DFT results

| Formula | Space group | Method | Density [g/cm³] | Energy above competing phases [meV/atom] |
|---|---|---|---|---|
| CaMg15O16 | Pmma | HSE06 | 3.58 | 31 |